| Formula | Space group | Theory | Remark | Result |
|---|---|---|---|---|
| Ba$_3$Rh$_4$Sn$_4$ | I$\bar{4}$3m | r2SCAN | - | elastic constant (C11) 121 GPa; elastic constant (C12) 54.2 GPa; elastic constant (C44) 33.9 GPa |
| CaIr$_3$Si$_2$ | P6/mmm | r2SCAN | - | elastic constant (C11) 323 GPa; elastic constant (C12) 86.0 GPa; elastic constant (C13) 155 GPa; elastic constant (C33) 376 GPa; elastic constant (C44) 109 GPa |
| PrMgNi4 | F-43m | r2SCAN | - | elastic constant (C11) 181 GPa; elastic constant (C12) 94.3 GPa; elastic constant (C44) 59.5 GPa |
| Cr(BF$_4$)$_2$ | C2/c | r2SCAN+U | - | elastic constant (C46) 2.8 GPa |
| La$_6$AsP$_3$Se$_2$ | C2/m | r2SCAN+rVV10 | - | elastic constant (C11) 172 GPa; elastic constant (C12) 27.4 GPa; elastic constant (C13) 32.7 GPa; elastic constant (C22) 134 GPa; elastic constant (C23) 69.8 GPa; elastic constant (C33) 128 GPa |
| BaAg2TeSe4 | I222 | r2SCAN+rVV10 | elastically unstable | elastic constant (C11) 58.1 GPa; elastic constant (C12) 31.9 GPa; elastic constant (C13) 24.8 GPa; elastic constant (C22) 46.2 GPa; elastic constant (C23) 22.0 GPa; elastic constant (C33) 42.1 GPa |
| CaAgF$_3$ | Cmmm | r2SCAN | elastically unstable | elastic constant (C44) -4.8 GPa; elastic constant (C55) 8.0 GPa; elastic constant (C66) 13.9 GPa |
| SrNi$_2$ | C2/m | r2SCAN | - | elastic constant (C46) 10.8 GPa |
| La$_2$Pd$_6$As$_3$ | P$\bar{6}$2m | r2SCAN | - | elastic constant (C11) 172 GPa; elastic constant (C12) 95.4 GPa; elastic constant (C13) 90.0 GPa; elastic constant (C33) 160 GPa; elastic constant (C44) 41.8 GPa |
| IrPd | Pmmn | r2SCAN | - | elastic constant (C44) 142 GPa; elastic constant (C55) 80.5 GPa; elastic constant (C66) 171 GPa |
| AgAuP3 | C2/m | r2SCAN | - | elastic constant (C46) 3.6 GPa |
| La$_2$AuSi$_2$ | C2/m | r2SCAN | - | elastic constant (C11) 132 GPa; elastic constant (C12) 49.8 GPa; elastic constant (C13) 46.4 GPa; elastic constant (C22) 140 GPa; elastic constant (C23) 52.1 GPa; elastic constant (C33) 138 GPa |
| Au$_4$SiP$_8$ | I4$_1$/a | r2SCAN | - | elastic constant (C11) 103 GPa; elastic constant (C12) 48.2 GPa; elastic constant (C13) 64.2 GPa; elastic constant (C33) 174 GPa; elastic constant (C44) 62.0 GPa; elastic constant (C66) 47.4 GPa |
| selenium disulfide (SeS$_2$) | P1 | r2SCAN+rVV10 | - | elastic constant (C45) 0.7 GPa; elastic constant (C46) -0.1 GPa; elastic constant (C56) -0.4 GPa |
| BaSrSiSe$_4$ | P2$_1$/m | r2SCAN+rVV10 | - | elastic constant (C46) -3.1 GPa |
| Nb5B6 | Cmmm | r2SCAN | - | elastic constant (C11) 564 GPa; elastic constant (C12) 125 GPa; elastic constant (C13) 169 GPa; elastic constant (C22) 564 GPa; elastic constant (C23) 156 GPa; elastic constant (C33) 492 GPa |